Computed values

At the r²SCAN+rVV10 level, La4As3Se (space group I4/mmm) shows a volume of 29.1 Å³/atom.